DFT results

Q: What does HSE06 hybrid DFT give for RaCd2P2 (P-3m1)?
A: The calculated minimum direct band gap is 1.204 eV and the hole conductivity effective mass (directional harmonic mean) is 0.197 m₀.